Within evGW0@PBEsol, Li2BiSbSe4 [P2/m] is found to have a calculated smallest direct gap of 1.313 eV.
MgCdZn₂Se₂S₂ [#5] (-0.75% equibiaxial strain in (001)) was studied in DFT-HSE06, where its distance from selenium to the furthest atom in its first coordination sphere equals 2.621 angstrom and its lattice strain perpendicular to the (001) planes equals 0.813 %.
Within DFT-PBEsol, PtO [#131] is found to have an elastic-constant Debye temperature T_D of 247.4 K.
Rb₂MgGeTe₄ [#121] was studied in DFT-PBEsol, where its hole effective mass m_h* harmonically averaged over directions equals 0.698 m₀, its VRH shear modulus G equals 9.46 GPa, its aggregate Young's modulus Y (VRH) equals 24.19 GPa, its C11 equals 31.38 GPa and its C12 equals 10.76 GPa.
TaW₂MoSi₈ [#47] was studied in DFT-PBEsol, where its formation energy equals -0.50 eV/atom.
Within optB88-vdW, Cu₂SiSe₃ [#44] is found to have a formation energy of -0.21 eV/atom.
KTlAu₄Nb₂S₈ [#6] was studied in DFT-HSE06, where its calculated electronic band gap equals 2.18 eV.
Within DFT-PBEsol, Au2Cu3 [R-3m] is found to have a lowest optical phonon frequency at Γ (imaginary shown as negative) of 66.06 cm-1, a ρ_ab (phonon-limited, 300 K) of 6.146 uOhm cm, a phonon resistivity ρ_ph parallel to c at T = 300 K of 6.273 uOhm cm, an electron-phonon interaction constant lambda of 0.230 and an electronic mean free path at T = 300 K of 17.34 nm.
Nb₃Co₄Cu [#139] was studied in DFT-r2SCAN, where its cell volume per atom equals 13.0 Å^3/atom.
wolframite-type ScNbO₄ [#13] (+2% equibiaxial strain in (001)) was studied in r²SCAN-L, where its E_strained − E_unstrained equals 7.558 meV per atom and its average in-plane normal stress (+ tensile, − compressive) equals 5.494 GPa.
MoIrGe [#216] was studied in DFT (LDA), where its cell volume per atom equals 16.7 Å^3/atom.
In₃GaAlAs₂Sb₃ [#8] was studied in DFT-HSE06, where its formation energy equals -0.29 eV/atom.
Within HISS, Ti2CuAl3 [Cmmm] (on the lattice of Ti2PtAl3) is found to have a DOS near E_F (about ±0.2 eV) of 0.260 states/eV per atom.
Within DFT-PBEsol, LiZrIrSn [#216] (remark: without LO-TO splitting) is found to have an ω_max(Γ) of 383 cm-1.
Within r²SCAN+D3(BJ), BiSb₃S₄Te₂ [#8] (uniaxial [010] strain of +2%) (remark: without LO-TO splitting) is found to have an ω_max(Γ) of 262 cm-1.
LiSn₂I₅ [#5] was studied in DFT-r2SCAN (remark: without LO-TO splitting), where its ω_max(Γ) equals 219 cm-1.